According to HSE, MgGeF<sub>4</sub> (P1, No. 1) has a calculated band gap of 5.8 eV.
At the r2SCANh level, ZnBa<sub>2</sub>O<sub>3</sub> (C2/c, No. 15) shows a calculated widest gap near the Fermi level of 4.266 eV and a calculated gap between filled and empty levels of 4.266 eV.